surface reaction Ru(cyclo[CCHCHCHCH])(C2H5)(CO)2_ads → Ru(C2H5)(CO)2_ads + cyclo[CCHCHCHCH]_ads on Ru(10-11) | r2SCAN+rVV10//rev-vdW-DF2 (remark: the same calculation in rev-vdW-DF2 missed its lab check; a ligand is bound by another atom than usual; an adsorbate's ring lies on the surface, and has nearly left its metal) | activation barrier from the adsorbed reactant 0.95 eV